| Formula | Symmetry | Functional | Formation energy from the elements [eV atom⁻¹] |
|---|---|---|---|
| monoclinic Li6Ti2O7 | C2/c | r2SCAN | -2.70 |
| rhombohedral TbFeCl | R-3m | r2SCAN | -1.16 |
| antiperovskite lithium oxychloride | - | r2SCAN | -1.99 |
| orthorhombic NiIrO4 | Cmmm | r2SCAN | -0.96 |